{"formula": "(001)-oriented BaCu4As3 surface", "sg": "No. 123", "case": "sites: 1", "xc": "RPA, on RPBE's structures", "E_ads^RPA(OH) [eV]": -0.09, "E_ads^RPA(OOH) [eV]": 2.82, "RPA adsorption energy difference (OH minus OOH) [eV]": -2.91}
{"formula": "Ta6SnSb", "sg": "Pm-3", "case": "(100) surface, sites: 1", "xc": "RPA, on RPBE's structures", "E_ads^RPA(OH) [eV]": -1.87}
{"formula": "(0001)-oriented NiNb4S8 surface", "sg": "No. 194", "case": "sites: 1", "xc": "RPA, on RPBE's structures", "E_ads^RPA(OH) [eV]": -0.20}
{"formula": "(010)-oriented MoAl2 surface", "sg": "No. 63", "case": "sites: 1", "xc": "RPA, on RPBE's structures", "E_ads^RPA(OH) [eV]": -0.36}
{"formula": "(110)-oriented CuSbTe surface", "sg": "No. 12", "xc": "RPA, on RPBE's structures", "E_ads^RPA(OH) [eV]": 0.14}
{"formula": "(101)-oriented Cu2SnTe3 surface", "sg": "No. 44", "case": "sites: 1", "xc": "RPA, on RPBE's structures", "remark": "relaxed again to a volume 9% larger than its try's", "E_ads^RPA(OH) [eV]": -0.11, "E_ads^RPA(OOH) [eV]": 3.26, "RPA adsorption energy difference (OH minus OOH) [eV]": -3.37}